Hf₂VPd₄As₄ in Pm, #6 by r2SCAN → electrons per atom (filled shells, As 4s) 1.6, band centre from the Fermi level (filled shells, As 4s) -11.95 eV, electrons per atom (filled shells, As 4p) 3.7, band centre from the Fermi level (filled shells, As 4p) -4.11 eV
lanthanum metaphosphate (LaP₃O₉) in Cc, #9 by HSE06 → calculated least direct gap 7.53 eV, calculated band gap with spin-orbit coupling 7.41 eV